| formula | theory | remark | distance to the nearest Pt atom at the step's foot [Å] | QTAIM charge at the foot of the step [e] | Hirshfeld local magnetic moment magnitude at the bottom of the step [μ_B] |
|---|---|---|---|---|---|
| single bismuth adatom at a close-packed step of Pt(100) | r2SCAN+rVV10 | the program warned about an electronic state | 2.74 | 0.82 | 0.00 |